an isolated pair of neutral F and Ni atoms (lowest electronic state found, relative to the separate atoms) was studied in scalar-relativistic LDA (remark: not checked against measurements), where its interaction energy (0.9 Å apart) equals 47.62 eV, its interaction energy (1 Å apart) equals 25.42 eV, its interaction energy (1.1 Å apart) equals 11.71 eV, its interaction energy (1.2 Å apart) equals 3.513 eV, its interaction energy (1.3 Å apart) equals -1.197 eV and its interaction energy (1.4 Å apart) equals -3.765 eV.
Within r2SCAN ΔSCF on r2SCAN+rVV10 geometries, a surface Ru atom (bonded to 9 Ru, and to C of the adsorbate; 0.1 Å above the adsorbate-free surface's top heavy atom) beside the adsorbed product of the step Cu(acac)2 → Cu(acac)* + acac* on clean (0001) surface of ruthenium (coverage 0.99 per nm²) (remark: its lab check passed, but had no case like this; the product may have lower forms) is found to have a core-level Ru 3d5/2 binding energy (from the Fermi level, calibrated to one measured line) of 279.72 eV, a core-level Ru 3d5/2 binding-energy shift (relative to the substrate's own line) of -0.27 eV, an initial-state part of the Ru 3d5/2 shift (relative to the substrate's own line) of -0.25 eV and a final-state (screening) part of the Ru 3d5/2 shift (relative to the substrate's own line) of -0.02 eV.
TaGa3 in I4/mmm (r2SCAN structure) was studied in r2SCAN meta-GGA, where its mean Fermi velocity equals 5.36 ×10⁵ m/s.
Ti(NMe2)4 adsorbed on bare NiAl(110) (coverage 1.08 per nm², intact) was studied in vdW-DF2, where its shortest bond from adsorbate N to surface Al equals 2.01 Å.
Within optB88-vdW//r2SCAN+rVV10, the reaction O-H* + MoCl5 → O-MoCl4* + HCl on SiO$_{2}$(101) (α-cristobalite, 4.9 single SiOH/nm²) (1.63 nm² cell) (remark: not checked against measurements) is found to have a reaction energy (from the separated reactants to the adsorbed products) of -1.07 eV, a reaction energy (from the separated reactants to the separated products) of -0.62 eV and a desorption energy of the gaseous product of 0.45 eV.
Mo(CO)6 adsorbed on a full inhibitor layer of benzenethiol (bound by PhSH + NH2* → C6H5S* + NH3; 3.4 per nm²) on amorphous Si3N4 with 4.3 NH2 and 4.3 NH per nm² (1.16 nm² cell) was studied in r2SCAN+rVV10 (remark: one patch of a glass that a learned potential made; the slab has a lower form), where its shortest distance from the molecule's O to an inhibitor's H equals 2.48 Å, its height of the precursor's Mo above the undisturbed layer's top heavy atom equals 2.1 Å and its net Bader charge of the adsorbed molecule equals -0.03 e.
Within r2SCAN molecular dynamics, the S PKA in S2 W1 (2H polytype, bonded to 3 W, 150-atom cell at 0 K, at r2SCAN+rVV10's lattice, kicked about 3° off the line of one of its bonds, towards that neighbour, 3° from pointing at a bonded neighbour, 47° from the c axis, on a line that passes 0.1 Å from the W atom 2.4 Å ahead, one trajectory after a recoil of 17.2 eV) is found to have a number of vacant S sites left of 1, a number of vacant W sites left of 0.00, a number of atoms left out of place (interstitial, shifted or on another element's site) of 1, a number of atoms that took a like atom's site of 0.00 and a final distance of the struck atom from its site of 5.2 Å.
An O atom (bonded to 2 In and 1 Zn; to 3 In and 1 Zn without the defect; 2.20 Å from the defect) at interstitial H (charge -1; as a hydroxyl; nearest metals Zn at 2.4 Å, Zn at 2.5 Å, In at 2.7 Å, In at 2.7 Å and In at 3.5 Å) in a-In-Zn-O (cation ratio In:Zn = 5:1) was studied in HSE06 on r2SCAN geometries (remark: such values missed their lab check; a learned potential made the glass; it may ionize in a larger cell; metals trap two of the electrons, and in HSE06 such forms are almost never as stable as charge +1; includes a lasting rearrangement of the glass), where its quadrupole coupling C_Q of ¹⁷O equals -4.07 MHz.
Within r2SCAN meta-GGA, an O vacancy holding two H in amorphous InGaZnO$_{4}$ (cooled at 3 K/ps) (Fermi level at the conduction band minimum, against ½O2 and ½H2) (remark: a learned potential made the glass; not checked against measurements) is found to have a standard deviation over sites of the formation energy (charge +2) of 0.42 eV and a standard deviation over sites of the formation energy (charge 0) of 0.43 eV.
TiO$_{2}$:Al (rutile, 2 Al_Ti + 1 V_O in 8 f.u.) (lowest arrangement found, (001) film at +2% biaxial strain, space group Cm) was studied in r2SCAN+rVV10 (remark: not checked against measurements), where its strain energy relative to the stress-free cell equals 23.2 meV per formula unit and its mean in-plane stress (positive if tensile) equals 5.7 GPa.
Within transition-state theory on optB88-vdW//r2SCAN+rVV10, butanethiol adsorbed on bare copper(110) (1.08 nm² cell, gas at 10 Pa) (remark: not checked against measurements) is found to have a log10 of the equilibrium fractional coverage by the intact molecule, ignoring reactions (250 °C) of -3.1.
Within r2SCAN meta-GGA, a Zn atom (bonded to 4 O; 2.27 Å from the defect) at interstitial H (charge -1; as H on metal; nearest metals Zn at 1.5 Å, Zn at 1.9 Å, Zn at 2.3 Å, In at 2.7 Å and Zn at 3.3 Å) in amorphous In-Ga-Zn-O (In:Ga:Zn = 2:1:2) (remark: not checked against measurements; a learned potential made the glass; usually not the lowest form at this charge; includes a lasting rearrangement of the glass; without the cell's charged background, about 0.2 eV higher per unit of positive charge; with the core hole its sign may differ) is found to have an initial-state Zn 1s binding-energy shift (relative to its element's mean in the defect-free film) of -0.10 eV and an initial-state Zn 1s binding-energy shift (relative to the same atom without the defect) of -0.16 eV.